Simulation summary

| Formula | Case | Functional | Remark | Result |
|---|---|---|---|---|
| 3-atom Bi nanocluster on W(110) with O occupying threefold hollows in a (2×1) superstructure at 50% of a monolayer | lowest-energy isomer identified, without surface reaction | PBEsol | the same calculation in r2SCAN+rVV10 missed its lab check | energy gain per atom on clustering of isolated adatoms (positive if clustering is favourable) -0.03 eV; energy to remove one atom from the cluster as an isolated adatom -0.02 eV; E_b = (E_slab + n E_atom − E_cluster/slab)/n 3.32 eV |
| Sn_5 on clean TaC(100) | lowest-energy isomer identified, without surface reaction | RPBE | the same calculation in r2SCAN+rVV10 missed its lab check; a larger cell may hold a lower, longer shape | energy gain per atom on clustering of isolated adatoms (positive if clustering is favourable) 0.04 eV; energy to remove one atom from the cluster as an isolated adatom 0.03 eV; E_b = (E_slab + n E_atom − E_cluster/slab)/n 2.90 eV; E_frag (3 + 2 atoms, fragments adsorbed) -0.11 eV |
| Mn_2 on clean TiC(100) | lowest-energy isomer identified, without surface reaction | PBEsol | the same calculation in r2SCAN+rVV10 missed its lab check | energy gain per atom on clustering of isolated adatoms (positive if clustering is favourable) 0.47 eV; energy to remove one atom from the cluster as an isolated adatom 0.93 eV; E_b = (E_slab + n E_atom − E_cluster/slab)/n 2.93 eV |
| cluster of 2 tungsten atoms on the otherwise adsorbate-free (110) face of rutile TiO2 | lowest-energy isomer identified, without surface reaction | PBEsol | the same calculation in r2SCAN+rVV10 missed its lab check; rests on an intact structure that is metastable against reacting with the surface; depends on the slab's thickness | energy gain per atom on clustering of isolated adatoms (positive if clustering is favourable) 0.97 eV; energy to remove one atom from the cluster as an isolated adatom 1.93 eV; energy per atom relative to the bulk metal 3.54 eV; E_b = (E_slab + n E_atom − E_cluster/slab)/n 5.60 eV |
| 3-atom Nb nanocluster on β-Si3N4(10-10) whose surface holds 4.5 NH2 and 4.5 NH per nm² | lowest-energy isomer identified, without surface reaction | PBEsol | the same calculation in r2SCAN+rVV10 missed its lab check; rests on an intact structure that is metastable against reacting with the surface; the flat form isn't level | energy gain per atom on clustering of isolated adatoms (positive if clustering is favourable) 2.65 eV; energy per atom relative to the bulk metal 3.17 eV |
| a 4-atom Mg cluster on bare MgO(100) | lowest form found, unreacted with the surface | r2SCAN+rVV10 | this method missed its lab check; a larger cell may hold a lower, longer shape | energy gain per atom on clustering of isolated adatoms (positive if clustering is favourable) 0.26 eV; energy to remove one atom from the cluster as an isolated adatom 0.59 eV; energy per atom relative to the bulk metal 1.01 eV; E_b = (E_slab + n E_atom − E_cluster/slab)/n 0.81 eV; E_frag (2 + 2 atoms, fragments adsorbed) 0.92 eV |
| Al_6 on single-layer MoSe2 | lowest-energy isomer identified, without surface reaction | rev-vdW-DF2 | the same calculation in r2SCAN+rVV10 missed its lab check | energy gain per atom on clustering of isolated adatoms (positive if clustering is favourable) 0.84 eV; energy to remove one atom from the cluster as an isolated adatom 1.63 eV; energy per atom relative to the bulk metal 1.14 eV; E_b = (E_slab + n E_atom − E_cluster/slab)/n 2.20 eV; E_frag (4 + 2 atoms, fragments adsorbed) 2.06 eV; E_frag (3 + 3 atoms, fragments adsorbed) 2.80 eV |
| 2-atom Nb cluster on TiN(111) capped by 1 ML NH occupying the N sites of the following layer | lowest-energy isomer identified, without surface reaction | RPBE | the same calculation in r2SCAN+rVV10 missed its lab check; rests on an intact structure that is metastable against reacting with the surface; an idealized termination | energy gain per atom on clustering of isolated adatoms (positive if clustering is favourable) 0.14 eV; energy to remove one atom from the cluster as an isolated adatom 0.29 eV; energy per atom relative to the bulk metal 2.02 eV; E_b = (E_slab + n E_atom − E_cluster/slab)/n 4.37 eV |
| 2-atom antimony cluster adsorbed on the hydrogen-passivated 4H-SiC(0001) surface (one H per outermost Si) | lowest-energy isomer identified, without surface reaction | rev-vdW-DF2 | the same calculation in r2SCAN+rVV10 missed its lab check; rests on an intact structure that is metastable against reacting with the surface | energy gain per atom on clustering of isolated adatoms (positive if clustering is favourable) 1.62 eV; energy to remove one atom from the cluster as an isolated adatom 3.23 eV |
| cluster of 6 Sn atoms on a single layer of 1T-HfS2 | lowest-energy isomer identified, without surface reaction | r2SCAN+rVV10 | this method missed its lab check | energy gain per atom on clustering of isolated adatoms (positive if clustering is favourable) 0.79 eV; energy to remove one atom from the cluster as an isolated adatom 1.56 eV; E_b = (E_slab + n E_atom − E_cluster/slab)/n 2.78 eV; E_frag (4 + 2 atoms, fragments adsorbed) 1.96 eV; E_frag (3 + 3 atoms, fragments adsorbed) 2.74 eV |
| a 4-atom Nb cluster on Co(0001) | lowest form found, unreacted with the surface | r2SCAN+rVV10 | this method missed its lab check; the program warned about an electronic state | energy gain per atom on clustering of isolated adatoms (positive if clustering is favourable) 0.24 eV; energy to remove one atom from the cluster as an isolated adatom 0.50 eV; energy per atom relative to the bulk metal 1.02 eV; E_b = (E_slab + n E_atom − E_cluster/slab)/n 5.74 eV; E_frag (2 + 2 atoms, fragments adsorbed) 1.42 eV |
| Mg_5 cluster on low-cristobalite SiO2(101) with 4.9 single silanol groups per square nanometre | lowest-energy isomer identified, without surface reaction | rev-vdW-DF2 | the same calculation in r2SCAN+rVV10 missed its lab check; may include a change of the surface itself | energy gain per atom on clustering of isolated adatoms (positive if clustering is favourable) 0.31 eV; energy to remove one atom from the cluster as an isolated adatom 0.41 eV; energy per atom relative to the bulk metal 0.90 eV; E_b = (E_slab + n E_atom − E_cluster/slab)/n 0.47 eV; E_frag (3 + 2 atoms, fragments adsorbed) 1.02 eV |
| In_5 on clean InP(110) | lowest-energy isomer identified, without surface reaction | rev-vdW-DF2 | the same calculation in r2SCAN+rVV10 missed its lab check; the flat form isn't level | energy gain per atom on clustering of isolated adatoms (positive if clustering is favourable) 0.28 eV; energy to remove one atom from the cluster as an isolated adatom 0.27 eV; E_b = (E_slab + n E_atom − E_cluster/slab)/n 2.26 eV; E_frag (3 + 2 atoms, fragments adsorbed) 0.57 eV |
| W_4 on clean monoclinic ZrO2(-111) | lowest-energy isomer identified, without surface reaction | rev-vdW-DF2 | the same calculation in r2SCAN+rVV10 missed its lab check; rests on an intact structure that is metastable against reacting with the surface | energy gain per atom on clustering of isolated adatoms (positive if clustering is favourable) 2.62 eV; energy to remove one atom from the cluster as an isolated adatom 3.94 eV; E_frag (2 + 2 atoms, fragments adsorbed) 4.27 eV |
| cluster of 2 Pd atoms on a single layer of 1T-SnS2 | lowest-energy isomer identified, without surface reaction | r2SCAN+rVV10 | this method missed its lab check; rests on an intact structure that is metastable against reacting with the surface; the flat form isn't level | energy gain per atom on clustering of isolated adatoms (positive if clustering is favourable) -0.31 eV; energy to remove one atom from the cluster as an isolated adatom -0.63 eV; E_b = (E_slab + n E_atom − E_cluster/slab)/n 3.27 eV |
| 4-atom Fe nucleus on a substrate-free MoS2 monolayer with one S vacancy for every 16 top S sites | lowest-energy isomer identified, without surface reaction | HSE06+D3(BJ)//r2SCAN+rVV10 | the same calculation in r2SCAN+rVV10 missed its lab check; each separated part has a vacancy of its own; rests on an intact structure that is metastable against reacting with the surface | energy gain per atom on clustering of isolated adatoms (positive if clustering is favourable) -0.95 eV; E_frag (2 + 2 atoms, fragments adsorbed) -0.04 eV |